Within MACE-MPA-0 (machine-learned potential), Y₃ScGaInN₆ (space group Cm, monoclinic) (remark: doubtful: the cell and its end members may not have kept one structure) is found to have a ΔH_mix relative to Y₃Sc₂InN₆ (Cm) and Y₃Ga₂InN₆ (Cm) of -0.767 meV/atom.